DFT results

Formula, System, Functional, Re–F distance (bond broken in the reaction) [Å], Re-F Mayer bond order (bond broken by the reaction), Ti–Cl distance (bond broken in the reaction) [Å], Ti-Cl Mayer bond order (bond broken by the reaction), Re–Cl separation for the bond created by the reaction [Å], Bond order (Mayer) of the Re–Cl bond formed on going from reactants to products
pre-reaction complex of the gas-phase ligand exchange ReF6 + TiCl4 → ReClF5 + TiCl3F, spin multiplicity 2, ωB97X-D3(BJ), 1.85, 0.99, 2.16, 1.17, 4.10, 0.00